Simulation summary

Calculations on a surface Hf atom (bonded to 6 O, and to F of the adsorbate; 1.1 Å below the adsorbate-free surface's top heavy atom) beside reacted ClF3 (split into ClF2 (on Hf and O) and F (on Hf)) on hydroxylated monoclinic HfO2(001) surface (7.6 bridging OH/nm²) (adsorbed at a surface density of 0.95 × 10¹⁴ per cm²) with r2SCAN ΔSCF on r2SCAN+rVV10 geometries (remark: its lab check passed, but had no case like this; its calibration, in a metal, may not carry over; other products may be lower; less sure for a transition metal in a compound) yield a Hf 4f7/2 core-level binding energy (CLBE, from the surface's pre-adsorption vacuum level, aligned to one measured peak) of 22.06 eV.